Computed values

| Formula | Symmetry | Method | Rigidity modulus [GPa] | Elastic modulus [GPa] |
|---|---|---|---|---|
| Ba2FeO4 | P2_1/c, #14 | r²SCAN | 30 | 79 |